Simulation summary

[rVV10] WSnSe4 in Cm: mean atomic volume = 25.0 Å³/atom
[r²SCAN] Nb₄Cr₂IrRh in P4/mmm: electronic DOS in a window of about ±0.2 eV centered on the Fermi energy = 0.646 states/eV per atom